| Crystal | Theory | Remark | 0 K thermochemical threshold energy [eV] |
|---|---|---|---|
| the gas-phase dissociative ionization e⁻ + Cu(O2CH) → Cu + O2CH⁺ (rearranged) + 2 e⁻ | PBE0-D3(BJ)//ωB97X-D3(BJ) | not checked against measurements | 10.98 |